Within rev-vdW-DF2, the reaction SiH3CH3* → SiH2CH3* + H* on Si-terminated MnP-type RhSi(011) (axes b < a < c) precovered with 20.2 Rh per nm² (cell cross-section 1.58 nm^2) (remark: the saddle has no imaginary mode on a rigid slab; the saddle is mainly another motion than the bond's breaking; further bonds break past the saddle) is found to have a Si-H distance in the transition state (breaking bond) of 1.74 Å, a net Bader charge on the adsorbate in the transition state of 0.39 e and a zero-point correction to the forward barrier of -0.03 eV.